We ran rMGGAC on Sr2CaSbBr2Cl (#123) (remark: doubtful: the run may have ended in a false, metastable or unconverged electronic or spin state) and found that its electron band mass is 0.44 m0.
We ran PBEsol on CdY2O4 (#63) and found that its electron band mass is 0.38 m0.
When ScInS2 (#160) is calculated with r2SCAN, the electron band mass is 0.37 m0.
We ran LDA on Ba2SrMgS4 (#65) and found that its electron band mass is 0.29 m0.